Computed values

| formula | space group | theory | result |
|---|---|---|---|
| YCo4Al | #216 | DFT-r2SCAN | Y 4d partial density of states at the Fermi level per eV per Y atom 0.28; Co 3d partial density of states at the Fermi level per eV per Co atom 1.45; Al 3p partial density of states at the Fermi level per eV per Al atom 0.29 |
| Pd6Au5Ge | #71 | DFT-r2SCAN | DOS(E_F) 0.25 per eV per atom |
| TcAl4 | #8 | DFT-r2SCAN | heat of formation -0.40 eV atom⁻¹ |
| Ba7In(BO3)6 | #148 | DFT-r2SCAN | elastic constant C15 2.9 GPa |
| CuAlGe | #216 | DFT-HSE06 | calculated bandgap 0.00 eV |
| La8Ga2Al | #12 | DFT-r2SCAN | La 5d partial density of states at the Fermi level per eV per La atom 0.80; La 4f partial density of states at the Fermi level per eV per La atom 0.094; Ga 4s partial density of states at the Fermi level per eV per Ga atom 0.016; Ga 4p partial density of states at the Fermi level per eV per Ga atom 0.24; Al 3p partial density of states at the Fermi level per eV per Al atom 0.27 |
| Mn2CrTe4 | #74 | r²SCAN+rVV10 | density of states at the Fermi energy including spin-orbit interaction 0.35 per eV per atom |
| Sr2CaCu3O6 | #123 | r²SCAN+U | Drude plasma energy ħΩ_p 2.12 eV; root-mean-square Fermi velocity 3.00 ×10⁵ m/s; product of resistivity and mean free path 47.1 ×10⁻¹⁶ Ω m²; lowest free-carrier plasma energy 0.04 eV; maximum Drude plasma frequency 2.59 eV; best-axis ρλ 31.4 ×10⁻¹⁶ Ω m² |